DFT results

[HSE06 on r2SCAN+rVV10 geometries] 6.25 cat.% Al-doped monoclinic (P21/c) HfO2 with charge-compensating vacancies on 1.56% of the oxygen sites and the dopants filling consecutive cation planes perpendicular to the c axis of the polar phase, unstrained Hf30Al2O63 supercell (remark: not checked against measurements): energy relative to the polar orthorhombic Pca2_1 phase = -60.9 meV per formula unit
[r²SCAN] monoclinic (P21/c) ZrO2 with La on 12.5% of the cation sites, Ti on 6.25% of the cation sites and compensating vacancies on 3.12% of the O sites, stress-free, one quasi-random Zr26La4Ti2O62 cell (remark: not checked against measurements; the polar phase is strongly distorted): energy relative to the polar orthorhombic Pca2_1 phase = -11.6 meV per formula unit
[r²SCAN] HfO2:La,F (antipolar Pbca, La = 12.5% of cations, F = 6.25% of anions), 0 GPa, Hf28La4O60F4 quasirandom supercell, single configuration (remark: not checked against measurements): energy relative to the polar orthorhombic Pca2_1 phase = -5.1 meV per formula unit
[GGA-PBEsol] tetragonal (P42/nmc) HfO2 doped with Sn on 3.12% of the cation sites, plus uncompensated vacancies on 1.56% of the O sites, 0 GPa, Hf31SnO63 quasirandom supercell, single configuration (remark: the same calculation in r2SCAN+rVV10 missed its lab check): energy relative to the polar orthorhombic Pca2_1 phase = 58.9 meV per formula unit
[r2SCAN+rVV10] antipolar orthorhombic (Pbca) ZrO2 with Al on 6.25% of the cation sites, Sc on 6.25% of the cation sites and compensating vacancies on 3.12% of the O sites, stress-free, one quasi-random Zr28Al2Sc2O62 cell (remark: not checked against measurements; a more distorted form of the stress-free polar phase is lower): energy relative to the polar orthorhombic Pca2_1 phase = -7.7 meV per formula unit
[r²SCAN] non-polar orthorhombic (Pbcn) HfO2 with Ca on 3.12% of the cation sites, compensating vacancies on 1.56% of the O sites and uncompensated vacancies on 1.56% of the O sites, 0 GPa, Hf31CaO62 quasirandom supercell, single configuration (remark: not checked against measurements): energy relative to the polar orthorhombic Pca2_1 phase = 49.8 meV per formula unit
[r²SCAN] co-substituted orthorhombic HfO2 (space group Pbcn, No. 60) with 6.25% Sc occupancy of the cation sites and 3.12% F occupancy of the anion sites, 0 GPa, Hf30Sc2O62F2 quasirandom supercell, single configuration (remark: not checked against measurements): energy relative to the polar orthorhombic Pca2_1 phase = 29.4 meV per formula unit
[r²SCAN] ZrO2 in the tetragonal P42/nmc structure with Er replacing 12.5% of the cations, charge-balanced by vacancies on 3.12% of the O sites, 0 GPa, Zr28Er4O62 quasirandom supercell, single configuration (remark: the same calculation in r2SCAN+rVV10 missed its lab check; a more distorted form of the stress-free polar phase is lower): energy relative to the polar orthorhombic Pca2_1 phase = -41.3 meV per formula unit
[r²SCAN] nitrogen-substituted ZrO2 in the antipolar orthorhombic Pbca structure (6.25% of anion sites substituted, compensating vacancies on 3.12% of oxygen sites), unstrained Zr32O58N4 supercell (remark: not checked against measurements; the polar phase is strongly distorted; a more distorted form of the stress-free polar phase is lower): energy relative to the polar orthorhombic Pca2_1 phase = -19.4 meV per formula unit
[r2SCAN+rVV10] tetragonal (P42/nmc) ZrO2 with Lu on 12.5% of the cation sites and compensating vacancies on 3.12% of the O sites, stress-free, one quasi-random Zr28Lu4O62 cell (remark: this method missed its lab check): energy relative to the polar orthorhombic Pca2_1 phase = -33.2 meV per formula unit
[r²SCAN] P21/c ZrO2 co-doped with 6.25% Ga and 6.25% Sc on the cation sublattice, charge-compensated by vacancies on 3.12% of O sites, 0 GPa, Zr28Ga2Sc2O62 quasirandom supercell, single configuration (remark: not checked against measurements; the polar phase is strongly distorted): energy relative to the polar orthorhombic Pca2_1 phase = -42.2 meV per formula unit
[HSE06 on r2SCAN+rVV10 geometries] nonpolar Pbcn phase of HfO2 with 6.25% of the cations replaced by Gd, 6.25% by Sc and 3.12% of the O atoms removed for charge neutrality, 0 GPa, Hf28Gd2Sc2O62 quasirandom supercell, single configuration (remark: not checked against measurements): energy relative to the polar orthorhombic Pca2_1 phase = 45.9 meV per formula unit
[GGA-PBEsol] Hf0.5Zr0.5O2:Ta,N (antipolar Pbca, Ta = 3.12% of cations, N = 1.56% of anions), 0 GPa, Zr16Hf15TaO63N quasirandom supercell, single configuration (remark: not checked against measurements): energy relative to the polar orthorhombic Pca2_1 phase = -12.4 meV per formula unit
[r²SCAN] vacancy-containing ZrO2, antipolar o-phase (Pbca), 4.69% of O lattice sites unoccupied without compensation, unstrained Zr32O61 supercell (remark: not checked against measurements): energy relative to the polar orthorhombic Pca2_1 phase = -14.3 meV per formula unit
[HSE06 on r2SCAN+rVV10 geometries] antipolar orthorhombic (Pbca) Hf0.5Zr0.5O2 with Al on 12.5% of the cation sites and Nb on 12.5% of the cation sites, stress-free, one quasi-random Hf12Zr12Al4Nb4O64 cell (remark: not checked against measurements): energy relative to the polar orthorhombic Pca2_1 phase = 41.9 meV per formula unit
[HSE06 on r2SCAN+rVV10 geometries] Si-doped m-HfO2 (space group P21/c), 3.12 cat.% Si, with uncompensated O vacancies at 3.12% of O sites, 0 GPa, Hf31SiO62 quasirandom supercell, single configuration (remark: not checked against measurements): energy relative to the polar orthorhombic Pca2_1 phase = -87.3 meV per formula unit
[HSE06 on r2SCAN+rVV10 geometries] P21/c ZrO2 with 6.25% of the cations replaced by In and 6.25% by Ta, 0 GPa, Zr28In2Ta2O64 quasirandom supercell, single configuration (remark: not checked against measurements): energy relative to the polar orthorhombic Pca2_1 phase = -55.4 meV per formula unit
[r2SCAN+rVV10] ZrO2 in the tetragonal P42/nmc structure with Bi replacing 12.5% of the cations, charge-balanced by vacancies on 3.12% of the O sites, 0 GPa, Zr28Bi4O62 quasirandom supercell, single configuration (remark: this method missed its lab check): energy relative to the polar orthorhombic Pca2_1 phase = -24.7 meV per formula unit
[LDA] antipolar orthorhombic (Pbca) ZrO2 with Be on 9.38% of the cation sites and compensating vacancies on 4.69% of the O sites, stress-free, one quasi-random Zr29Be3O61 cell (remark: not checked against measurements; a more distorted form of the stress-free polar phase is lower): energy relative to the polar orthorhombic Pca2_1 phase = -20.3 meV per formula unit
[r2SCAN+rVV10] tetragonal (P42/nmc) Hf0.5Zr0.5O2 co-doped with Al on 6.25% and Sc on 6.25% of the cation sites, with compensating vacancies on 3.12% of the O sites, 0 GPa, Hf14Zr14Al2Sc2O62 quasirandom supercell, single configuration (remark: this method missed its lab check; a more distorted form of the stress-free polar phase is lower; the tetragonal cell is distorted, and is tetragonal only on average): energy relative to the polar orthorhombic Pca2_1 phase = -27.3 meV per formula unit
[r²SCAN] Ta,N-codoped t-HfO2 (P42/nmc) with 12.5% Ta on the cation sublattice and 6.25% N on the anion sublattice, 0 GPa, Hf28Ta4O60N4 quasirandom supercell, single configuration (remark: the same calculation in r2SCAN+rVV10 missed its lab check; the tetragonal cell is distorted, and is tetragonal only on average): energy relative to the polar orthorhombic Pca2_1 phase = 57.2 meV per formula unit
[LDA] P21/c ZrO2 co-doped with 6.25% Al and 6.25% Y on the cation sublattice, charge-compensated by vacancies on 3.12% of O sites, 0 GPa, Zr28Al2Y2O62 quasirandom supercell, single configuration (remark: not checked against measurements; a more distorted form of the stress-free polar phase is lower): energy relative to the polar orthorhombic Pca2_1 phase = -41.5 meV per formula unit
[LDA] monoclinic P21/c ZrO2 with 6.25% cation-site Gd doping and 1.56% of O sites vacant for charge compensation, 0 GPa, Zr30Gd2O63 quasirandom supercell, single configuration (remark: not checked against measurements): energy relative to the polar orthorhombic Pca2_1 phase = -26.5 meV per formula unit
[HSE06 on r2SCAN+rVV10 geometries] non-polar orthorhombic HfO2 (space group Pbcn) co-doped with 3.12 cat.% La and 3.12 cat.% Nb, 0 GPa, Hf30LaNbO64 quasirandom supercell, single configuration (remark: not checked against measurements): energy relative to the polar orthorhombic Pca2_1 phase = -11.9 meV per formula unit